First-principles data

Calculations on tetragonal Ba₂MgAu₄Ge₃ (space group P-4m2, No. 115) with r²SCAN yield a unit-cell parameter a of 4.611 Å and a c-axis lattice parameter of 10.87 Å.

Calculations on copper replacing gold (Cu_Au) in trigonal Pd₂AuSe₃ (space group P-3m1, No. 164) (substituted fraction x = 1/6) with r²SCAN yield a unit-cell parameter a of 7.401 Å, a c-axis lattice parameter of 5.023 Å, an avg. dopant–NN distance (6 neighbors) of 2.742 Å and a volume change per atom of -0.773 %.

Calculations on tetragonal Sr₂MgZn₄Si₃ (space group P-4m2, No. 115) with r²SCAN yield a unit-cell parameter a of 4.257 Å and a c-axis lattice parameter of 10.89 Å.

With r²SCAN, we obtain for selenium replacing iodine (Se_I) (site 2 of 3) in triclinic La₆Ge₃I₅ (space group P-1, No. 2) (substituted fraction x = 1/10) a unit-cell parameter a of 4.475 Å, a lattice parameter b of 10.05 Å, a c-axis lattice parameter of 12.13 Å, an avg. dopant–NN distance (3 neighbors) of 2.915 Å and a volume change per atom of 0.189 %.

Calculations on Se substituting for Sn in Cu2ZnSnS4 (space group I-4) (1 in 5) with HSE yield a unit-cell parameter a of 5.455 Å, a c-axis lattice parameter of 10.86 Å, an avg. dopant–NN distance (4 neighbors) of 2.439 Å and a volume change per atom of -0.157 %.

With r²SCAN, we obtain for tetragonal LaMn₁₂ (space group I4/mmm, No. 139) (remark: doubtful) a unit-cell parameter a of 8.613 Å and a c-axis lattice parameter of 4.966 Å.

Calculations on Li substituting for In in chalcopyrite CuInS2 (space group I-42d) (12.5% Li) with r²SCAN yield a unit-cell parameter a of 5.489 Å, a c-axis lattice parameter of 11.10 Å, an avg. dopant–NN distance (4 neighbors) of 2.410 Å and a volume change per atom of -1.476 %.

Calculations on orthorhombic Fe₅Pt₃ (space group Cmmm, No. 65) with r²SCAN yield a unit-cell parameter a of 7.390 Å, a lattice parameter b of 7.613 Å and a c-axis lattice parameter of 3.859 Å.

Calculations on sulfur replacing oxygen (S_O) (site 1 of 2) in rhombohedral Y₃ScO₆ (space group R-3, No. 148) (with 8.33% sulfur) with HSE yield a unit-cell parameter a of 9.673 Å, a c-axis lattice parameter of 10.97 Å, an avg. dopant–NN distance (4 neighbors) of 2.544 Å and a volume change per atom of 5.369 %.

With r²SCAN, we obtain for Ta6OsRu (space group P4/mmm) a unit-cell parameter a of 3.207 Å, a c-axis lattice parameter of 6.575 Å, a theoretical density of 16.91 g/cc, a mean nearest-neighbor separation of 2.787 Å, an average bond length from Ru to its 8 closest atoms of 2.773 Å and an average bond length from Os to its 8 closest atoms of 2.773 Å.

Calculations on rhombohedral AgCu₈ (space group R-3, No. 148) with r²SCAN yield a unit-cell parameter a of 4.479 Å, a c-axis lattice parameter of 18.85 Å, a theoretical density of 9.374 g/cc, a mean nearest-neighbor separation of 2.532 Å and a minimum interatomic distance of 2.504 Å.

With r²SCAN, we obtain for osmium replacing iron (Os_Fe) (site 1 of 5) in monoclinic Fe₁₁Si (space group C2/m, No. 12) (substituted fraction x = 1/33) a unit-cell parameter a of 4.049 Å, a lattice parameter b of 12.18 Å, a c-axis lattice parameter of 5.702 Å, an avg. dopant–NN distance (8 neighbors) of 2.528 Å and a volume change per atom of 1.198 %.

Calculations on Sb substituting for Cu in Cu (space group Fm-3m) (1 in 27) with r²SCAN yield a unit-cell parameter a of 3.621 Å, an avg. dopant–NN distance (12 neighbors) of 2.627 Å and a volume change per atom of 3.745 %.

Calculations on orthorhombic Al₄As₃Sb (space group I2₁2₁2₁, No. 24) with r²SCAN yield a unit-cell parameter a of 5.807 Å, a lattice parameter b of 5.810 Å and a c-axis lattice parameter of 23.14 Å.

Calculations on selenium replacing platinum (Se_Pt) in rhombohedral PtTe (space group R-3m, No. 166) (substituted fraction x = 1/14) with r²SCAN+rVV10 yield a unit-cell parameter a of 3.992 Å, a c-axis lattice parameter of 19.94 Å, an avg. dopant–NN distance (6 neighbors) of 2.832 Å and a volume change per atom of -0.024 %.

With r²SCAN, we obtain for cubic ScRhNi₄ (space group F-43m, No. 216) a unit-cell parameter a of 6.693 Å.

With r²SCAN, we obtain for tin replacing bismuth (Sn_Bi) in tetragonal Li₂Mg₂BiAs (space group P-4m2, No. 115) (with 25% tin) a unit-cell parameter a of 4.506 Å, a c-axis lattice parameter of 6.595 Å, an avg. dopant–NN distance (8 neighbors) of 2.827 Å and a volume change per atom of -0.724 %.

With r²SCAN, we obtain for Ge substituting for Si in Nb2Cr3Si (space group P63/mmc) (1 in 6) a unit-cell parameter a of 4.835 Å, a c-axis lattice parameter of 8.141 Å, an avg. dopant–NN distance (6 neighbors) of 2.514 Å and a volume change per atom of 0.389 %.

Calculations on lithium replacing palladium (Li_Pd) (site 6 of 7) in triclinic Pd₁₃B₂ (space group P-1, No. 2) (substituted fraction x = 1/26) with r²SCAN yield a unit-cell parameter a of 4.892 Å, a lattice parameter b of 6.275 Å, a c-axis lattice parameter of 7.604 Å, a mean shortest interatomic distance from the doping site of 2.324 Å and a volume change per atom of -0.331 %.

With r²SCAN, we obtain for cadmium replacing zinc (Cd_Zn) (site 1 of 3) in monoclinic Mg₂Zn₅O₇ (space group C2/m, No. 12) (substituted fraction x = 1/15) a unit-cell parameter a of 10.02 Å, a lattice parameter b of 3.021 Å, a c-axis lattice parameter of 9.083 Å, an avg. dopant–NN distance (6 neighbors) of 2.254 Å and a volume change per atom of 1.761 %.

With r²SCAN, we obtain for monoclinic CdHg₂STe₂ (space group Cm, No. 8) a unit-cell parameter a of 7.736 Å, a lattice parameter b of 13.45 Å and a c-axis lattice parameter of 7.345 Å.

With r²SCAN, we obtain for rubidium replacing barium (Rb_Ba) in tetragonal BaCu₄O₄ (space group P4/nbm, No. 125) (substituted fraction x = 1/4) a unit-cell parameter a of 6.506 Å, a c-axis lattice parameter of 6.475 Å, an avg. dopant–NN distance (8 neighbors) of 2.966 Å and a volume change per atom of 2.797 %.

Calculations on gold replacing cadmium (Au_Cd) (site 2 of 2) in trigonal Cd₅HgSe₆ (space group P31m, No. 157) (substituted fraction x = 1/15) with GGA-PBEsol yield a unit-cell parameter a of 7.446 Å, a c-axis lattice parameter of 7.042 Å, an avg. dopant–NN distance (4 neighbors) of 2.560 Å and a volume change per atom of -0.710 %.

Calculations on tantalum replacing magnesium (Ta_Mg) in akimotoite (MgSiO₃) (substituted fraction x = 1/8) with r²SCAN yield a unit-cell parameter a of 4.738 Å, a c-axis lattice parameter of 13.92 Å, an avg. dopant–NN distance (6 neighbors) of 2.176 Å and a volume change per atom of 2.952 %.

Calculations on orthorhombic Zr₂Rh₃Ni₃ (space group Pmmm, No. 47) with GGA-PBEsol yield a unit-cell parameter a of 3.833 Å, a lattice parameter b of 3.841 Å, a c-axis lattice parameter of 7.516 Å, a theoretical density of 10.01 g/cc, a mean nearest-neighbor separation of 2.674 Å and an average bond length from Rh to its 12 closest atoms of 2.699 Å.

Calculations on Zn2SSe (space group P1) with r²SCAN yield a unit-cell parameter a of 3.903 Å, a lattice parameter b of 7.505 Å and a c-axis lattice parameter of 12.14 Å.

With r²SCAN, we obtain for tetragonal Ba₂PbRuO₆ (space group I4/m, No. 87) a unit-cell parameter a of 5.934 Å and a c-axis lattice parameter of 8.488 Å.

Calculations on cubic Ra₂LuSbO₆ (space group Fm-3m, No. 225) with r²SCAN yield a unit-cell parameter a of 8.456 Å.

Calculations on antimony at a substitutional site (Sb_Pd) in face-centered cubic Pd (substituted fraction x = 1/27) with r²SCAN yield a unit-cell parameter a of 3.921 Å, an avg. dopant–NN distance (12 neighbors) of 2.776 Å and a volume change per atom of 1.125 %.

With HSE, we obtain for monoclinic Mg₂ZrO₄ (space group C2/m, No. 12) a unit-cell parameter a of 10.96 Å, a lattice parameter b of 3.326 Å, a c-axis lattice parameter of 5.140 Å, a theoretical density of 3.763 g/cc, a mean nearest-neighbor separation of 1.982 Å and a β (conventional cell) of 106.3 degrees.

Calculations on cubic IrRhZnSn (space group F-43m, No. 216) with r²SCAN yield a unit-cell parameter a of 6.229 Å, a theoretical density of 13.17 g/cc, a mean nearest-neighbor separation of 2.697 Å and a minimum interatomic distance of 2.697 Å.

Calculations on trigonal BaMnP₂Se₈ (space group P-3, No. 147) with r²SCAN yield a unit-cell parameter a of 6.232 Å and a c-axis lattice parameter of 9.037 Å.